Calculated properties

| formula | symmetry | case | functional | surface energy γ [J/m^2] |
|---|---|---|---|---|
| hexagonal Ru₆MnMo | P6̄m2, no. 187 | (101̄1) facet | r2SCAN+rVV10 | 3.36 |